[ωB97M-V//ωB97X-D3(BJ)] fragmentation of gas-phase Al(GeH₃)Cl₂⁺ to GeH₃⁺ and neutral AlCl₂ (remark: not checked against measurements): 0 K dissociation energy = 1.43 eV